thermal ALD, film: Mo5Si3, starting surface: Mo5Si3(110), Si-terminated, pulse sequence: MoOCl4, Si2Cl6, H2, doses: 10 Pa for 2 s then 100 Pa for 10 s then 100 Pa for 10 s, with 5 s purges | a mean-field microkinetic model on RPBE//rev-vdW-DF2 (worse than guessing on published processes) (remark: this model missed its lab check; some by-products' volatility is assumed; saturation is unsure, as dense layers rebuild the surface; etching; that may be false, as this functional puts deposition too far uphill; the amount may depend on the film's assumed reach; etching may be this functional's error) | net Mo growth per cycle (400 °C): -9.4 atoms/nm² | net Si growth per cycle (400 °C): -5.6 atoms/nm²